Simulation summary

1. ordered CuSe$_{0.5}$Te$_{0.5}$ (space group Pmm2), 2D form, 3 layers: r²SCAN+rVV10 (remark: doubtful) vacuum work function 5.40 eV
2. PbF$_{4}$ (space group I4/mmm), 2D form, 3 layers: r²SCAN+rVV10 m$_{e}$* 0.75 m₀
3. Al5InGa2Te3Se5 (space group Pm): r²SCAN+D3(BJ) formation energy per atom -0.61 eV atom⁻¹
4. ordered GaSe$_{0.25}$S$_{0.75}$ (space group Cm), 2D form, 1 layer: r²SCAN+rVV10 directionally averaged hole effective mass (harmonic mean) 3.949 m₀
5. rocksalt AlN: HSE06 hybrid DFT calculated largest spacing between adjacent energy levels near the Fermi level 6.068 eV, calculated ε(lowest unoccupied) − ε(highest occupied) 6.068 eV [lab value: AlN (phase not stated): band gap = 6.2 eV (extrapolated to 0 K, Varshni fit)]
6. BiSbSe$_{2}$S (space group R3m): PBE+D3(BJ) directionally averaged hole effective mass (harmonic mean) 0.437 m₀, arithmetic mean of the Voigt and Reuss shear moduli 24.36 GPa, Young's modulus (Voigt–Reuss–Hill average) 60.34 GPa, elastic tensor component C$_{11}$ 89.68 GPa, elastic tensor component C$_{12}$ 26.53 GPa, elastic tensor component C$_{13}$ 23.23 GPa
7. Cs$_{2}$S$_{3}$ (space group Cmc2$_{1}$), (100)-oriented surface, 7.6 Å film: PBE0@PBE ionization potential 5.30 eV
8. CuGaSSe (space group P3m1), (11$\bar{2}$0)-oriented surface, 7.7 Å film: PET-MAD-S 1.6 (machine-learned potential) surface formation energy 0.19 J/m²